r²SCAN gives an In atom (bonded to 5 O; 3.69 Å from the defect) at an O vacancy (charge +2; the missing O was bonded to 1 In, 1 Ga and 1 Zn; nearest metals Ga at 2.1 Å, In at 2.5 Å, Zn at 2.5 Å, In at 3.3 Å and Ga at 3.4 Å) in a-InGaZnO4 (low density, 4.75 g/cc) (remark: such values missed their lab check, which had only other elements; a learned potential made the glass; the sign means little, as η is near 1) a C_Q(¹¹⁵In) of -133 MHz and an EFG tensor asymmetry of 0.98.